Computed values

antipolar Pbca HfO₂ co-doped with 6.25% Gd and 3.12% Ti on the cation sublattice and charge-compensated by 1.56% vacancies on the O sublattice (fully relaxed, single Hf₂₉Gd₂TiO₆₃ SQS) was studied in r2SCAN+rVV10, where its O effective coordination number equals 3.4 and its average first-shell bond length of O equals 2.126 angstrom.